Calculated properties

formula, space group, method, V/N [Å³ per atom]
AgKTa2S6, Cmmm, optB88-vdW, 21.1